Computed values

The reaction MoOCl4 → MoOCl3* + Cl* at a full inhibitor layer of pyridine (bound by pyridine → C5H4N* + ½ H2; 4.7 per nm²) on clean (110) facet of W (1.48 nm² supercell, gas pressure 10 Pa) was studied in transition-state theory on r2SCAN+rVV10 (remark: not checked against measurements; each molecule is taken to wait as the bound ion; the adsorbed precursor is ionized, so this holds only at about one per cell; the inhibitors move aside, over an unknown barrier; the product can fall back, so it assumes a further step that takes 1 s; with estimated vibrations), where its log10 of the net rate per site in s⁻¹, ignoring competing reactions (250 °C) equals -11.2, its log10 of the net rate per site in s⁻¹, ignoring competing reactions (400 °C) equals -9.0 and its log10 of the net rate per site in s⁻¹, ignoring competing reactions (550 °C) equals -7.6.

Within DD-PBE0, O-site vacancy in 5:1 In:Zn amorphous oxide (cation atomic ratio) (sample #4, 174 atoms) (remark: a learned potential made the glass; not checked against measurements) is found to have a transition level below conduction band (+2/0, between each charge's most stable site) of -0.32 eV.

C on Si's site next to N on O's site in α-quartz SiO2 (P3221) (charge -1, C1 symmetry, local vibrational mode: the highest of 4, shared by the defect's C and N) was studied in r2SCAN (remark: its lab check passed, but had no case like this; the structure may be metastable in r2SCAN), where its isotope shift of the harmonic wavenumber (¹⁵N in place of ¹⁴N at the defect's N) equals -28.5 cm-1 and its isotope shift of the harmonic wavenumber (¹³C in place of ¹²C at the defect's C) equals -15.9 cm-1.

(dimethylamino)trimethylsilane adsorbed on H-passivated Si(100)-2×1 with each dimer atom bonded to one H (1.18 nm² supercell, gas pressure 10 Pa) was studied in transition-state theory on optB88-vdW//r2SCAN+rVV10 (remark: not checked against measurements), where its log10 of the equilibrium fractional coverage by the intact molecule, ignoring reactions (250 °C) equals -7.7.

the reaction Ir(acac)(CO)2(g) → Ir(s) + CH3C(O)CHCCH2(g) + 1/2 CO2(g) + 3/2 CO(g) + 1/2 H2O(g) (acac: acetylacetonate) was studied in optB88-vdW//rev-vdW-DF2 (remark: this method missed its lab check, putting depositions too far uphill), where its electronic reaction energy equals 2.72 eV, its reaction free energy with each gas at 1 bar (200 °C) equals 0.61 eV, its reaction free energy with each gas at 1 bar (300 °C) equals 0.21 eV and its reaction free energy with each gas at 1 bar (400 °C) equals -0.18 eV.

A surface Cu atom (bonded to 9 Cu, and to Al of the adsorbate; 0.1 Å above the adsorbate-free surface's top heavy atom; one of 2 alike) beside intact adsorbed AlBr3 on uncovered (111) face of copper (adsorbed at an areal density of 1.14/nm²) was studied in RPBE ΔSCF on r2SCAN+rVV10 geometries (remark: its lab check passed, but had no case like this), where its core-level Cu 2p3/2 binding energy (from the Fermi level, calibrated to one measured line) equals 932.77 eV and its core-level Cu 2p3/2 binding-energy shift (relative to the substrate's own line) equals -0.04 eV.

Within LC-ωPBE-D3(BJ)/SMD//B3LYP-D4, the aqueous oxidation of the Ge-Si bond of Ge(SiH3)(OH)2-SiH3 (a cluster model of SiGe) by H2O2 (3 further explicit waters, etchant at 1 mol/L, multistep oxidation) (remark: this method missed its lab check) is found to have a Gibbs energy of the product complex relative to the separated reactants (25 °C) of -435.4 kJ/mol.

The point defect Sc_Ni in MnP-type NiSi (Pnma) was studied in PBEsol (remark: not checked against measurements), where its relaxation volume equals 13.0 Å³, its slope of the formation energy with tensile biaxial strain in the (001) plane equals -122 meV/% and its slope of the formation energy with tensile strain under uniaxial stress along [100] equals -39 meV/%.

the gas-phase dissociation SiH(NHtBu)2⁺ → Si(NHtBu)2⁺ + H was studied in ωB97M-V//ωB97X-D3(BJ) (remark: not checked against measurements), where its dissociation energy at 0 K equals 3.93 eV.

Within r2SCAN, N on O's site in amorphous InGaZnO4 of low density (4.75 g/cm³) (at an O site originally bonded to Ga at 1.80 Å, Zn at 1.91 Å, Zn at 2.10 Å) (remark: a learned potential made the glass; not checked against measurements, and a related check on crystals missed; one site in one model) is found to have a reaction energy of filling the O vacancy (negative if favourable) (from ½N2, charge 0 when empty and -1 when filled, Fermi level at the conduction band minimum) of 0.71 eV and a reaction energy of filling the O vacancy (negative if favourable) (from ½N2, charge +2 when empty and -1 when filled, Fermi level at the conduction band minimum) of -0.88 eV.

Mo(CO)3* on Mo(111) was studied in rev-vdW-DF2, where its net Bader charge on the adsorbate equals -0.69 e, its work function change on adsorption (one adsorbate per 1.2 nm²) equals 0.80 eV and its highest harmonic wavenumber of the adsorbate equals 1850 cm-1.

Within LDA, the monoclinic P21/c phase of HfO2 with 1.56% of the O atoms removed for charge compensation and 6.25% of the cations replaced by Y, layer by layer, in adjacent cation planes normal to the b axis of the ferroelectric phase (relaxed lattice, Hf30Y2O63 simulation cell) is found to have a shortest edge of the pseudocubic cell of 5.071 Å, a middle edge of the pseudocubic cell of 5.154 Å and a longest edge of the pseudocubic cell of 5.232 Å.

Within r2SCAN, a Ga atom (bonded to 6 O; to 5 O without the defect; 3.87 Å from the defect) at an O vacancy holding one H (charge +1; as H on metal; the missing O was bonded to 3 Ga; nearest metals Ga at 1.7 Å, Ga at 2.0 Å, Ga at 2.0 Å, Ga at 2.9 Å and Ga at 3.1 Å) in amorphous form of Ga2O3 (remark: such values missed their lab check; a learned potential made the glass) is found to have a quadrupole coupling C_Q of ⁷¹Ga of 26.6 MHz and a field-gradient asymmetry η of 0.60.

the transition state on the gas-phase abstraction pathway from TiI4 + H to TiI3 + HI (on the S = 1/2 spin surface) was studied in ωB97X-D3(BJ), where its Ti-I distance (breaking bond) equals 2.49 Å, its Ti-I Mayer bond order (breaking bond) equals 1.33, its H-I distance (forming bond) equals 3.29 Å and its H-I Mayer bond order (forming bond) equals 0.00.

Within r2SCAN-D4/SMD//B3LYP-D4, H3O⁺-assisted hydrolysis of Al(OH)F(H2O)–OAl(OH)2(H2O) (a cluster mimicking Al2O3) at the Al–O bond in water (extra explicit H2O: 3, etchant: 1 mol/L, reaction type: hydrolysis) (remark: this method missed its lab check; the change with temperature is unreliable; the metal has fewer neighbors than in many solids, so may react far more easily than its film; the metal may hold too few waters; ωB97M-V's barriers on metals are below measured ones; forms with a further bridge, which can be much lower, were left out) is found to have a log10 of the Eyring rate per bond in s⁻¹ (80 °C, 1 mol/L of etchant) of 4.4 and a log10 of the Eyring rate per bond in s⁻¹ (160 °C, 1 mol/L of etchant) of 5.6.

The reaction O-[C3H9Si]* + Hf(NEtMe)4 → O-Hf(NEtMe)3* + [C3H9Si]NEtMe (Hf(NEtMe)4 = tetrakis(ethylmethylamido)hafnium) at a full inhibitor layer of (dimethylamino)trimethylsilane (bound by SiMe3(NMe2) + H* → SiC3H9* + C2H7N; 2.5 per nm²), less one molecule per cell, on a-HfO2 with a surface OH coverage of 6.7 per nm² (1.19 nm² supercell, gas pressure 10 Pa) was studied in transition-state theory on ωB97M-V//r2SCAN+rVV10 (remark: not checked against measurements; crowded by its periodic images; one patch of a glass that a learned potential made; other bonds change too; with estimated vibrations), where its log10 of the rate constant of the reaction from the adsorbed state in s⁻¹ (250 °C) equals -4.5.

An O atom (bonded to 1 In, 1 Ga and 1 Zn at 1.86 to 2.07 Å) in amorphous phase of In-Ga-Zn-O with 10:1:1 cation stoichiometry (non-defective cell, melt-quench realization 4) was studied in LAK on r2SCAN geometries (remark: such values missed their lab check; a learned potential made the glass), where its quadrupole coupling C_Q of ¹⁷O equals 5.23 MHz.

Within rev-vdW-DF2, the H adatom on free-standing monolayer SnSe (puckered) (remark: not checked against measurements) is found to have a formation energy when neutral (from H2 gas) of 1.16 eV.

The point defect C_i in PdAl intermetallic (P2_13) was studied in r2SCAN + defect scattering theory (remark: not checked against measurements), where its residual resistivity in the dilute limit equals 36.3 μΩ cm per at.%.

Within transition-state theory on r2SCAN+rVV10, the reaction [C5H7O2]* + AlMe2(OiPr) → Me* + [C5H7O2]AlMe(OiPr)* (AlMe2(OiPr) = isopropoxodimethylaluminium) at a full inhibitor layer of acetylacetone (enol) (bound by Hacac + OH* → C5H7O2* + H2O; 3.6 per nm²), less one molecule per cell, on a-Al2O3 with a surface OH coverage of 7.2 per nm² (1.11 nm² supercell, gas pressure 10 Pa) (remark: not checked against measurements; a higher saddle may lie on the way; one patch of a glass that a learned potential made; the slab has a lower form; with estimated vibrations) is found to have a log10 of the prefactor of the reaction from the adsorbed state in s⁻¹ (250 °C) of 13.1 and a log10 of the rate constant of the reaction from the adsorbed state in s⁻¹ (250 °C) of 0.0.

the gas-phase dissociative electron attachment e⁻ + TiCp(OH)3 → Ti(OH)3⁻ + Cp was studied in ωB97M-V//ωB97X-D3(BJ) (remark: not checked against measurements), where its thermochemical threshold energy at 0 K equals 2.60 eV.

A free-standing 1.5 nm diameter [110] nanowire of PtAl intermetallic (P2_13) (84-atom Al42Pt42 repeat unit) was studied in PBEsol on rescaled r2SCAN geometries (remark: functionals differ widely on its moments), where its density of states at the Fermi level equals 0.342 states/(eV atom).

interstitial O in amorphous In-Ga oxide (In:Ga = 3:1) (mean over sites, Fermi level at the conduction band minimum, against ½O2) was studied in HISS (remark: a learned potential made the glass; not checked against measurements, and a related check on crystals missed), where its formation energy (charge 0) equals 0.81 eV and its formation energy (charge -2) equals -1.30 eV.

lanthanum silicide (LaSi2) (I4_1/amd) (0.2 at.% Si-rich) was studied in r2SCAN + dilute-defect thermodynamics (remark: this method missed its lab check on diffusion in compounds), where its effective activation energy at 300 °C of diffusion by the Si vacancy, formation plus migration (along c) equals 1.79 eV and its effective activation energy at 300 °C of diffusion by the La antisite-vacancy pair, formation plus migration (along c) equals 8.72 eV.

Within r2SCAN, a Zn atom (with a share of the trapped electrons; neighbours O at 1.95, 2.08 and 2.08 Å; nearest metal Ga at 2.38 Å; 2.48 Å from the defect) at interstitial H (charge -1; as a hydroxyl; nearest metals Zn at 2.4 Å, Zn at 2.5 Å, Ga at 2.5 Å, Zn at 2.8 Å and In at 3.1 Å) in amorphous phase of In-Ga-Zn-O with 1:3:2 cation stoichiometry (remark: such values missed their lab check; a learned potential made the glass; metals trap two of the electrons, and in HSE06 such forms are almost never as stable as charge +1; includes a lasting rearrangement of the glass) is found to have a quadrupole coupling C_Q of ⁶⁷Zn of 35.1 MHz and a field-gradient asymmetry η of 0.13.

An ordered monolayer of the phosphonic acid C8H19O3P (R-PO(OH)2 → RPO3H* + ½ H2, R = octyl) on clean Ru(0001) single-crystal surface (surface density 3.97 molecules per nm², 1 in each cell) was studied in optB88-vdW on rev-vdW-DF2 geometries (remark: not checked against measurements), where its reaction energy per molecule (from the uncoated surface and the gas, negative if favourable) equals -2.96 eV.

the loss of one H atom from surface-bound Ta(CH3CH(CH2)CH3)(CH3)3Cl yielding Ta(CH3C(CH2)CH3)(CH3)3Cl and H adsorbates on aluminum-terminated Al3Ta(110) was studied in r2SCAN+rVV10//rev-vdW-DF2 (remark: the same calculation in rev-vdW-DF2 missed its lab check; further bonds break past the saddle), where its activation barrier from the adsorbed reactant equals 1.05 eV.

Within r2SCAN+rVV10, the reaction C5H9O2* + H2O → tBuCOOH + OH* at a full inhibitor layer of pivalic acid (bound by tBuCOOH + NH2* → C5H9O2* + NH3; 3.4 per nm²) on amorphous Si3N4 with 4.3 NH2 and 4.3 NH per nm² (1.16 nm² cell) (remark: its edge-sharing tetrahedra may be unusually reactive; one patch of a glass that a learned potential made; the slab has a lower form) is found to have a length of the new O-Si bond in the product of 1.64 Å.

the gas-phase reaction Pt(CH3)2(CO)2 → Pt(CH3)(CO)2 + CH3 was studied in RPBE//PBE0-D3(BJ) (remark: not checked against measurements), where its reaction enthalpy at 298 K equals 220.0 kJ/mol.

A Zn atom (bonded to 4 O; 3.06 Å from the defect) at interstitial H (charge -1; as H on metal; nearest metals In at 1.8 Å, In at 2.1 Å, In at 2.7 Å, Zn at 3.1 Å and Zn at 3.4 Å) in amorphous In-Zn mixed oxide with a molar In-to-Zn ratio of 2:1 was studied in LAK on r2SCAN geometries (remark: such values missed their lab check; a learned potential made the glass; usually not the lowest form at this charge), where its quadrupole coupling C_Q of ⁶⁷Zn equals 20.5 MHz.

Within ωB97M-V//ωB97X-D3(BJ), the gas-phase dissociative electron attachment e⁻ + GeMe(NH2) → Ge(NH2) + CH3⁻ (remark: not checked against measurements) is found to have a thermochemical threshold energy at 0 K of 2.69 eV.

Within RPBE//rev-vdW-DF2, the reaction CoCp(CO)2* → Co(cyclo[CCHCHCHCH])(CO)2* + H* on Si-terminated CoSi2(111) precovered with 1.3 Co(Cp) per nm² (simulation cell of 1.49 nm² in the surface plane) (remark: the clean surface's cell may differ in width; it binds differently on the clean surface) is found to have an energy of the transition state less that on the clean surface, both relative to the gas of 0.40 eV.